{"compound": "TiTe₄", "space_group": "P4/mcc, No. 124", "system": "(210)-oriented surface", "method": "r2SCAN+rVV10", "work function Φ [eV]": 4.54}
{"compound": "Sn₂Zr₆C", "space_group": "P2₁/c, No. 14", "system": "(100)-oriented surface", "method": "r2SCAN", "work function Φ [eV]": 3.70}
{"compound": "Ge₄Te₅", "space_group": "P-3m1, No. 164", "system": "(0001)-oriented surface", "method": "r2SCAN+rVV10", "work function Φ [eV]": 4.90}
{"compound": "Zr₃Si", "space_group": "P4₂/n, No. 86", "system": "(100)-oriented surface", "method": "r2SCAN", "work function Φ [eV]": 3.49}
{"compound": "Sc₄GeS₂", "space_group": "Cmcm, No. 63", "system": "(023)-oriented surface", "method": "r2SCAN+rVV10", "work function Φ [eV]": 3.21}
{"compound": "WV₂", "space_group": "I4/mmm, No. 139", "system": "(116)-oriented surface", "method": "r2SCAN", "work function Φ [eV]": 4.03}
{"compound": "BiNi₂Th₂", "space_group": "P4/mbm, No. 127", "system": "(111)-oriented surface, no spin", "method": "r2SCAN", "work function Φ [eV]": 3.38}
{"compound": "PtBaSb", "space_group": "P6₃/mmc, No. 194", "system": "(10-12)-oriented surface", "method": "r2SCAN", "work function Φ [eV]": 3.60}
{"compound": "TiTaMo4", "space_group": "P4/mmm", "system": "(103) surface", "method": "r2SCAN", "work function Φ [eV]": 4.62}
{"compound": "MgB₂C₂", "space_group": "Cmce, No. 64", "system": "(001)-oriented surface", "method": "r2SCAN", "work function Φ [eV]": 3.74}
{"compound": "Th₂GeSe", "space_group": "I4₁/amd, No. 141", "system": "(001)-oriented surface", "method": "r2SCAN+rVV10", "work function Φ [eV]": 3.22}
{"compound": "CsY3Te4", "space_group": "R-3m", "system": "(01-18) surface", "method": "r2SCAN+rVV10", "work function Φ [eV]": 2.74}